Calculated properties

gas-phase protolysis Ir(CH2CHCHCH2)Cp + HI → Ir(CH2CHCHCH2)I + CpH by ωB97X-D3(BJ) -> length of the reacting Ir–C bond in the first reactant 2.19 Å, Mayer bond order of the reacting Ir-C bond in the first reactant 2.16, atomic charge of Ir in the first reactant from Hirshfeld population analysis 0.15 e, R_H–I (reacting bond in reactant 2) 1.61 Å, Mayer's bond order for the reacting hydrogen-iodine bond in the second-listed reactant 0.99
gas-phase protolysis Ir(CH2CHCHCH2)Cp + N2H4 → Ir(CH2CHCHCH2)(NH2NH) + CpH by ωB97X-D3(BJ) -> length of the reacting Ir–C bond in the first reactant 2.19 Å, Mayer bond order of the reacting Ir-C bond in the first reactant 2.16, atomic charge of Ir in the first reactant from Hirshfeld population analysis 0.15 e, R_H–N (reacting bond in reactant 2) 1.02 Å, Mayer's bond order for the reacting hydrogen-nitrogen bond in the second-listed reactant 0.99
reactant complex of the gas-phase ligand exchange Ir(cod)Cp + AlCl3 → Ir(cod)Cl + AlCpCl2, singlet; cod: 1,5-cyclooctadiene by ωB97X-D3(BJ) -> d(Ir–C) for the bond broken by the reaction 2.21 Å, MBO(Ir–C) for the bond broken during the reaction 1.87, d(Al–Cl) for the bond broken by the reaction 2.10 Å, MBO(Al–Cl) for the bond broken during the reaction 1.16, d(Ir–Cl) for the bond formed by the reaction 5.15 Å, Mayer bond order of the Ir–Cl bond formed in the reaction 0.00